1. SiH2Cl* dissociation to SiH2* + Cl* over Si-terminated HfSi(210) (lattice constants b < c < a): r2SCAN+rVV10//rev-vdW-DF2 (remark: not checked against measurements) energy change of the surface reaction, each species adsorbed on its own -0.45 eV
2. CH2NH2* → CHNH2* + H* on the Al-terminated θ-CuAl2(001) surface: rev-vdW-DF2 (remark: not checked against measurements) energy change of the surface reaction, each species adsorbed on its own -0.07 eV
3. clean (110) surface of tungsten, reaction 2 SiC4H11O3* → SiC4H10O3* + C4H10 + SiH2O3* at a full inhibitor layer of butyltrihydroxysilane (bound by Si(nBu)(OH)3 → SiC4H11O3* + ½ H2; 5.4 per nm²), lateral cell area: 1.48 nm²: rev-vdW-DF2//r2SCAN+rVV10 (remark: r2SCAN+rVV10 missed its lab check on layers' densities and losses; other bonds change too; the products may lie far above their lowest places) ΔE_rxn (adsorbed products) -0.32 eV
4. reaction Mo(CH3C(CH2)(CH3)N)((CH3)3CN)(N(CH3)2)2* → Mo((CH3)3CN)(N(CH3)2)2* + CH3C(CH2)(CH3)N* on Mo(110): rev-vdW-DF2 (remark: this method puts whole depositions too far uphill) energy change of the surface reaction, each species adsorbed on its own -1.55 eV
5. the reaction CH3NC(CH3)NCH2* → CH3NC(CH3)NCH* + H* on Al/Ni-terminated NiAl(110): RPBE//rev-vdW-DF2 (remark: not checked against measurements) energy change of the surface reaction, each species adsorbed on its own 0.34 eV
6. the reaction SiBrCl3* → SiBrCl2* + Cl* on Si-terminated C54-TiSi2(111): r2SCAN+rVV10//rev-vdW-DF2 (remark: not checked against measurements) energy change of the surface reaction, each species adsorbed on its own -0.66 eV
7. otherwise clean Al0.5Ga0.5As(110), reaction H* + H* → H2(g) (recombinative desorption) at two bonded surface atoms (Ga-H and As-H), 1.36 nm² cell: ωB97M-V//r2SCAN+rVV10 (remark: not checked against measurements; one random arrangement of the alloy) reaction energy including product desorption 0.21 eV, E_rxn, adsorbed final state, no desorption 0.10 eV, energy needed to release the adsorbed product into the gas phase 0.12 eV
8. SiHN(CH3)2(ads) → SiN(CH3)2(ads) + H(ads) on Ni-terminated δ-Ni2Si(100) (axes b < a < c): r2SCAN+rVV10//rev-vdW-DF2 (remark: not checked against measurements) energy change of the surface reaction, each species adsorbed on its own 0.28 eV
9. reaction TiHCpCl2* → TiCpCl2* + H* on Al-terminated γ-TiAl(110): optB88-vdW//rev-vdW-DF2 (remark: this method puts whole depositions too far uphill) energy change of the surface reaction, each species adsorbed on its own -0.24 eV
10. α-cristobalite SiO2(101) with 4.9 single silanols per nm², reaction Hf-O-H* + TiCl4 → Hf-O-TiCl3* + HCl (next cycle's ligand exchange; following O-H* + HfCl4 → O-HfCl3* + HCl and then O-HfCl3* + H2O → O-HfCl2(OH)* + HCl and then O-HfCl2(OH)* + H2O → O-HfCl(OH)2* + HCl and then O-HfCl(OH)2* + H2O → O-Hf(OH)3* + HCl; the grafted Hf is bonded to one O and one OH of the surface), 1.63 nm² cell: HSE06-D3(BJ)//r2SCAN+rVV10 (remark: not checked against measurements) ΔE_rxn from the separated reactants to the separated products, at the most favourable site found -0.54 eV
11. elementary step Al(CH3CH(CH3)O)(CH3)* → CH3CH(CH3)O* + Al(CH3)* on Al3Ti(110) with Al termination: optB88-vdW//rev-vdW-DF2 (remark: this method puts whole depositions too far uphill) energy change of the surface reaction, each species adsorbed on its own 0.41 eV
12. reaction Pt(acac)* → Pt(CH3C(O)CHC(CH2)O)* + H* on Si-terminated PtSi(011) (axes b < a < c), acac: acetylacetonate: rev-vdW-DF2 (remark: this method puts whole depositions too far uphill) energy change of the surface reaction, each species adsorbed on its own 0.00 eV
13. reaction Ru(Me-amd)(CO)* → Ru(Me-amd)* + CO* on Al-terminated RuAl(100), Me-amd: N,N'-dimethylacetamidinate: RPBE//rev-vdW-DF2 (remark: this method puts whole depositions too far uphill) energy change of the surface reaction, each species adsorbed on its own 2.03 eV
14. the reaction cyclo[C(CH2CH3)(SiCl2)CHCHCHCH]* → cyclo[C(CH2CH3)(SiCl)CHCHCHCH]* + Cl* on Si-terminated CoSi2(111): optB88-vdW//rev-vdW-DF2 (remark: not checked against measurements) energy change of the surface reaction, each species adsorbed on its own -0.09 eV
15. bare Cu(111), reaction Hf(MeCp)2Me(OMe) → Hf(MeCp)2(OMe)* + Me* (Hf(MeCp)2Me(OMe) = methoxo(methyl)bis(methylcyclopentadienyl)hafnium) at a full inhibitor layer of 3-hexyne (bound by hexyne → C6H9* + ½ H2; 2.7 per nm²), 1.48 nm² cell: r2SCAN+rVV10 (remark: not checked against measurements; a product has no bond to the surface, and might desorb; the inhibitors move aside, over an unknown barrier) ΔE_rxn (separated reactants → adsorbed products) 0.70 eV
16. dissociation of Mo(N(CH3)2)* into Mo* and N(CH3)2* on Si-terminated Mo3Si(110): optB88-vdW//rev-vdW-DF2 (remark: this method puts whole depositions too far uphill) energy change of the surface reaction, each species adsorbed on its own 0.47 eV
17. dissociation of adsorbed CHCHCHCHCHCHO into adsorbed CHCHCHCHCHCO and H on Rh(111): optB88-vdW//rev-vdW-DF2 (remark: not checked against measurements) energy change of the surface reaction, each species adsorbed on its own -0.26 eV
18. hydrogenated a-Si containing 10 atomic percent hydrogen (represented by H12Si108), reaction Si-Si + HF → Si-F + H-Si of one molecule with one Si-Si bond, at one 2.43 Å bond picked for a low product, with the attacked Si bonded to 4 Si, and the leaving Si to 4 Si at angles of 62°, 91° and 119° to the bond: r2SCAN on r2SCAN+rVV10 geometries (remark: the same calculation in r2SCAN+rVV10 missed its lab check on reaction energies; a learned potential made the glass; some cells of the glass have a lower form) product-state energy with the free molecule plus empty glass as the zero of energy (negative = more stable) -2.18 eV
19. a-Si3N4 surface bearing 4.3 NH2 groups and 4.3 NH groups per nm², reaction [C4H7O2]* + Ru(tmm)(CO)3 → [C4H7O2]Ru(tmm)(CO)2* + CO (Ru(tmm)(CO)3 = tricarbonyl(trimethylenemethane)ruthenium) at a full inhibitor layer of butanoic acid (bound by nPrCOOH + NH2* → C4H7O2* + NH3; 4.3 per nm²), less one molecule per cell,, lateral cell area: 1.16 nm²: r2SCAN+rVV10 (remark: not checked against measurements; its edge-sharing tetrahedra may be unusually reactive; one patch of a glass that a learned potential made; the slab has a lower form) ΔE_rxn (separated reactants → adsorbed products) 1.27 eV, reaction energy including product desorption, relative to the separated reactants 1.34 eV
20. clean (0001) surface of ruthenium, reaction MoO2Cl2 → MoOCl* + O* + Cl* (in which further bonds part too), lateral cell area: 1.01 nm²: RPBE//r2SCAN+rVV10 (remark: not checked against measurements; other bonds change too) ΔE_rxn (separated reactants → adsorbed products) -1.28 eV
21. dissociation of adsorbed CH3N into adsorbed CH2N and H on Ir(111): r2SCAN+rVV10//rev-vdW-DF2 (remark: not checked against measurements) energy change of the surface reaction, each species adsorbed on its own 0.03 eV
22. the reaction Mo(HCl)(NH)Cl4* → Mo(NH)Cl4* + HCl* on Mo/N-terminated β-Mo2N(001): r2SCAN+rVV10//rev-vdW-DF2 (remark: this method puts whole depositions too far uphill; may include the slab's own magnetism) energy change of the surface reaction, each species adsorbed on its own -1.27 eV
23. otherwise H-covered Si(110), reaction SnCl4(g) → SnCl3* + Cl* (dissociative adsorption) at two bonded surface atoms (bare Si and bare Si), 1.25 nm² cell: HSE06-D3(BJ)//r2SCAN+rVV10 (remark: not checked against measurements) reaction energy relative to the separated reactants -3.38 eV
24. reaction SiH4* → SiH3* + H* on Si-terminated ZrSi2(021) (axes c < a < b): rev-vdW-DF2 (remark: not checked against measurements) energy change of the surface reaction, each species adsorbed on its own -1.35 eV
25. the reaction SiH3Cl* → SiH2Cl* + H* on Si-terminated hexagonal MoSi2(10-11): optB88-vdW//rev-vdW-DF2 (remark: not checked against measurements; a pose with a barely broken bond is lower) energy change of the surface reaction, each species adsorbed on its own -0.67 eV
26. BPSG with an atomic ratio B:P:Si = 3:2:14 (modeled as Si28B6P4O75), reaction B-O + NH3 → B-NH2 + H-O of one molecule with one B-O bond, at one 1.37 Å bond of the attacked BO3 unit, selected for low transition-state energy, the leaving O bridging 1 B and 1 Si at an angle of 144°: r2SCAN on r2SCAN+rVV10 geometries (remark: the same calculation in r2SCAN+rVV10 missed its lab check on reaction energies; the glass is a bond-switching model) product-state energy with the free molecule plus empty glass as the zero of energy (negative = more stable) 0.52 eV
27. clean Si(001)-2×1, strained by −3.0% in its plane, reaction Ge (adatom) + Si (top layer) → Ge (top layer) + Si (adatom) (an adatom's exchange into the top layer), 2.22 nm² cell: rev-vdW-DF2//r2SCAN+rVV10 (remark: not checked against measurements) reaction energy (negative = exothermic) 0.33 eV, reaction energy for forming the product at the most favorable site found 0.08 eV
28. splitting of chemisorbed SiHOH into adsorbed SiOH and a hydrogen adatom on Si-terminated WSi2(112) with the tetragonal structure: RPBE//rev-vdW-DF2 (remark: not checked against measurements) energy change of the surface reaction, each species adsorbed on its own -0.18 eV
29. amorphous phase of Nb2O5, reaction Nb-O + H2O → Nb-OH + H-O of one molecule with one Nb-O bond, minimum over the sampled bonds of this type: r2SCAN on r2SCAN+rVV10 geometries (remark: the same calculation in r2SCAN+rVV10 missed its lab check on reaction energies; a learned potential made the glass; the search is unsure in glasses with a metal; the attacked bond doesn't fully break) product-state energy with the free molecule plus empty glass as the zero of energy (negative = more stable) -1.13 eV
30. aminated monoclinic HfO2(001), with 3.8 bridging NH2 and 3.8 bridging OH per nm², reaction N-H* + HfCl4 → N-HfCl3* + HCl (first ligand exchange), 1.06 nm² slab cell: RPBE//r2SCAN+rVV10 (remark: not checked against measurements; other bonds change too) E_rxn (separated products vs. separated reactants) 1.25 eV, E(adsorbed products) − E(separated reactants), before desorption 1.45 eV, energy needed to release the adsorbed product into the gas phase -0.20 eV
31. clean (100) surface of TiN, reaction C4H12NSi* + H2 → C4H13NSi + H* at a full inhibitor layer of bis(dimethylamino)dimethylsilane (bound by SiMe2(NMe2)2 → SiC4H12N* + C2H6N*; 1.1 per nm²), lateral cell area: 1.78 nm²: r2SCAN+rVV10 (remark: this method missed its lab check on layers' densities and losses; other bonds change too) reaction energy including product desorption, relative to the separated reactants 2.09 eV
32. reaction CoCl2* + H* → CoCl* + HCl* on the Al/Co-terminated CoAl(110) surface: optB88-vdW//rev-vdW-DF2 (remark: this method puts whole depositions too far uphill; the program warned about an electronic state) energy change of the surface reaction, each species adsorbed on its own 1.40 eV